Formula & Method & Remark & E_seg relative to the most stable bulk Ru site (negative = bound) [eV] \\
\hline
P diffusion along the Σ13 (31-40)[0001] symmetric tilt grain boundary in hcp Ru & GGA-PBEsol & the same calculation in r2SCAN missed its lab check & -2.23 \\